Calculated properties

TASK gives O-vacancy defect near the interface of an amorphous Al₂O₃ film on amorphous InGaZn₄O₇ (4.1 Å from interface 1 in a-Al₂O₃, coordinated by 3 Al) (remark: one site in one model; one charge is only metastable; not converged with the cell's size; the same calculation in HSE06 missed its lab check) a (+1/0) charge transition level above the VBM of amorphous InGaZn₄O₇ of 2.54 eV.

HSE06 hybrid DFT predicts that O-vacancy defect near the interface of an amorphous HfO₂ film on amorphous InGaZn₄O₇ (interface 1, depth 4.0 Å into a-InGaZn₄O₇, CN(In) = 1, CN(Zn) = 3) (remark: one site in one model; one charge is only metastable; the glass itself may hold the carrier; a nearby site is lower; a lower state of another sort isn't counted; not converged with the cell's size; a lower structure may be missing; this method missed its lab check) has a (+2/+1) charge transition level above the VBM of amorphous InGaZn₄O₇ of 2.83 eV, a trap level (+2/+1) below EC of a-InGaZn₄O₇ of -0.35 eV, a (+2/+1) charge transition level above the VBM of amorphous HfO₂ of 2.52 eV and a trap level (+2/+1) below EC of a-HfO₂ of 3.03 eV.